Compound	Symmetry	Method	Result
Ta₂WBe₂	P4/mbm	r2SCAN meta-GGA	average volume of tantalum atoms by Bader partitioning 15.6 Å3; average volume of tungsten atoms by Bader partitioning 21.1 Å3; average volume of beryllium atoms by Bader partitioning 6.1 Å3
YCoGa₆	P4/mmm	r2SCAN meta-GGA	average volume of yttrium atoms by Bader partitioning 16.9 Å3; average volume of cobalt atoms by Bader partitioning 14.1 Å3; average volume of gallium atoms by Bader partitioning 17.7 Å3
HfVTe₄	P2/m	r²SCAN+rVV10	average volume of hafnium atoms by Bader partitioning 14.6 Å3; average volume of vanadium atoms by Bader partitioning 11.9 Å3; average volume of tellurium atoms by Bader partitioning 35.6 Å3
Mg₄NiAu₂	R3̄m	r2SCAN meta-GGA	average volume of magnesium atoms by Bader partitioning 6.4 Å3; average volume of nickel atoms by Bader partitioning 20.6 Å3; average volume of gold atoms by Bader partitioning 40.0 Å3
Sr2Pd2Pb	C2/c	r2SCAN meta-GGA	average volume of strontium atoms by Bader partitioning 20.3 Å3; average volume of palladium atoms by Bader partitioning 28.1 Å3; average volume of lead atoms by Bader partitioning 34.3 Å3
MnPd₄PtAs	P4/mmm	r2SCAN meta-GGA	average volume of manganese atoms by Bader partitioning 10.7 Å3; average volume of palladium atoms by Bader partitioning 16.4 Å3; average volume of platinum atoms by Bader partitioning 18.8 Å3; average volume of arsenic atoms by Bader partitioning 14.1 Å3
Y₃NS₃	P2₁/c	r2SCAN meta-GGA	average volume of yttrium atoms by Bader partitioning 14.7 Å3; average volume of nitrogen atoms by Bader partitioning 16.7 Å3; average volume of sulfur atoms by Bader partitioning 31.7 Å3
Ti₄ZnGa₁₁	P4mm	r2SCAN meta-GGA	average volume of titanium atoms by Bader partitioning 11.1 Å3; average volume of zinc atoms by Bader partitioning 14.7 Å3; average volume of gallium atoms by Bader partitioning 16.9 Å3
C15H18O2	P-1	r²SCAN+rVV10	average volume of carbon atoms by Bader partitioning 10.1 Å3; average volume of hydrogen atoms by Bader partitioning 6.4 Å3; average volume of oxygen atoms by Bader partitioning 17.5 Å3
Y₃Pt₂CuIn₃	P6̄2m	r2SCAN meta-GGA	average volume of yttrium atoms by Bader partitioning 15.3 Å3; average volume of platinum atoms by Bader partitioning 28.8 Å3; average volume of copper atoms by Bader partitioning 17.9 Å3; average volume of indium atoms by Bader partitioning 23.4 Å3
CsV₄Se₈O₂₄Cl	I4	r²SCAN+U	average volume of cesium atoms by Bader partitioning 43.2 Å3; average volume of vanadium atoms by Bader partitioning 7.1 Å3; average volume of selenium atoms by Bader partitioning 15.6 Å3; average volume of chlorine atoms by Bader partitioning 29.1 Å3; average volume of oxygen atoms by Bader partitioning 15.2 Å3
Sr₂Pt₃Si₅	Ibam	r2SCAN meta-GGA	average volume of strontium atoms by Bader partitioning 16.6 Å3; average volume of platinum atoms by Bader partitioning 24.3 Å3; average volume of silicon atoms by Bader partitioning 15.0 Å3
β-palladium dichloride	R3̄	r²SCAN+rVV10	average volume of palladium atoms by Bader partitioning 16.5 Å3; average volume of chlorine atoms by Bader partitioning 25.9 Å3
Hf₂In₂C	R3̄m	r2SCAN meta-GGA	average volume of hafnium atoms by Bader partitioning 14.3 Å3; average volume of indium atoms by Bader partitioning 27.2 Å3; average volume of carbon atoms by Bader partitioning 14.3 Å3
RbAuPo₂	P4/mbm	r²SCAN+rVV10	average volume of rubidium atoms by Bader partitioning 28.5 Å3; average volume of gold atoms by Bader partitioning 30.1 Å3; average volume of polonium atoms by Bader partitioning 44.0 Å3
La₂MnAuC	P4/mmm	r2SCAN meta-GGA	average volume of lanthanum atoms by Bader partitioning 22.4 Å3; average volume of manganese atoms by Bader partitioning 17.7 Å3; average volume of gold atoms by Bader partitioning 33.8 Å3; average volume of carbon atoms by Bader partitioning 15.5 Å3
Y₃Rh₂PtIn₃	P6̄2m	r2SCAN meta-GGA	average volume of yttrium atoms by Bader partitioning 15.7 Å3; average volume of rhodium atoms by Bader partitioning 27.1 Å3; average volume of platinum atoms by Bader partitioning 25.5 Å3; average volume of indium atoms by Bader partitioning 21.9 Å3
V₆CrAl₂	P3̄m1	r2SCAN meta-GGA	average volume of vanadium atoms by Bader partitioning 13.1 Å3; average volume of chromium atoms by Bader partitioning 14.4 Å3; average volume of aluminum atoms by Bader partitioning 14.8 Å3
CaLaNiFeO₆	Pc	r²SCAN+U	average volume of calcium atoms by Bader partitioning 11.4 Å3; average volume of lanthanum atoms by Bader partitioning 16.7 Å3; average volume of nickel atoms by Bader partitioning 7.7 Å3; average volume of iron atoms by Bader partitioning 6.4 Å3; average volume of oxygen atoms by Bader partitioning 11.5 Å3
manganese gallium nitride (Mn₃GaN)	Pm3̄m	r2SCAN meta-GGA	average volume of manganese atoms by Bader partitioning 11.6 Å3; average volume of gallium atoms by Bader partitioning 18.9 Å3; average volume of nitrogen atoms by Bader partitioning 9.9 Å3
Sc₄InSnN	Cmcm	r2SCAN meta-GGA	average volume of scandium atoms by Bader partitioning 12.2 Å3; average volume of indium atoms by Bader partitioning 39.9 Å3; average volume of tin atoms by Bader partitioning 40.9 Å3; average volume of nitrogen atoms by Bader partitioning 14.3 Å3
TaCoAu	I4mm	r2SCAN meta-GGA	average volume of tantalum atoms by Bader partitioning 13.4 Å3; average volume of cobalt atoms by Bader partitioning 12.8 Å3; average volume of gold atoms by Bader partitioning 19.3 Å3
AgV₂AsO₈	P3̄m1	r2SCAN meta-GGA	average volume of silver atoms by Bader partitioning 18.4 Å3; average volume of vanadium atoms by Bader partitioning 7.7 Å3; average volume of arsenic atoms by Bader partitioning 5.5 Å3; average volume of oxygen atoms by Bader partitioning 15.1 Å3
Hf₆Zr₂N	Fm3̄m	r2SCAN meta-GGA	average volume of hafnium atoms by Bader partitioning 21.3 Å3; average volume of zirconium atoms by Bader partitioning 21.3 Å3; average volume of nitrogen atoms by Bader partitioning 12.2 Å3
Ca₂Ag₄InAl₃	P4̄m2	r2SCAN meta-GGA	average volume of calcium atoms by Bader partitioning 15.2 Å3; average volume of silver atoms by Bader partitioning 28.8 Å3; average volume of indium atoms by Bader partitioning 24.4 Å3; average volume of aluminum atoms by Bader partitioning 15.1 Å3
Ti3IrSe6	R-3	r2SCAN meta-GGA	average volume of titanium atoms by Bader partitioning 9.9 Å3; average volume of iridium atoms by Bader partitioning 17.4 Å3; average volume of selenium atoms by Bader partitioning 25.0 Å3
Y₂Zr₅Ir₃	Cmc2₁	r2SCAN meta-GGA	average volume of yttrium atoms by Bader partitioning 16.8 Å3; average volume of zirconium atoms by Bader partitioning 17.1 Å3; average volume of iridium atoms by Bader partitioning 33.2 Å3
Ca2Pt4Ge3Si	P-4m2	r2SCAN meta-GGA	average volume of calcium atoms by Bader partitioning 13.4 Å3; average volume of platinum atoms by Bader partitioning 24.1 Å3; average volume of germanium atoms by Bader partitioning 15.9 Å3; average volume of silicon atoms by Bader partitioning 13.3 Å3
Ag₃Mn(PO₄)₂	P1̄	r²SCAN+U	average volume of silver atoms by Bader partitioning 17.8 Å3; average volume of manganese atoms by Bader partitioning 8.0 Å3; average volume of phosphorus atoms by Bader partitioning 2.7 Å3; average volume of oxygen atoms by Bader partitioning 12.9 Å3
Zn2CoBr6	Ibam	r²SCAN+U+rVV10	average volume of zinc atoms by Bader partitioning 13.7 Å3; average volume of cobalt atoms by Bader partitioning 13.8 Å3; average volume of bromine atoms by Bader partitioning 37.7 Å3
TiVGaC	P6̄m2	r2SCAN meta-GGA	average volume of titanium atoms by Bader partitioning 9.4 Å3; average volume of vanadium atoms by Bader partitioning 9.7 Å3; average volume of gallium atoms by Bader partitioning 19.6 Å3; average volume of carbon atoms by Bader partitioning 11.6 Å3
La6Se5S	C2/m	r²SCAN+rVV10	average volume of lanthanum atoms by Bader partitioning 23.4 Å3; average volume of selenium atoms by Bader partitioning 32.5 Å3; average volume of sulfur atoms by Bader partitioning 28.6 Å3